Computed values

[G0W0@ωB97X-D3(BJ)//ωB97X-D3(BJ)] gaseous InMe2(NEt2), name: (diethylamido)dimethylindium (remark: not checked against measurements): binding energy of occupied level 20, counted from the highest, with levels of like energy grouped = 26.9 eV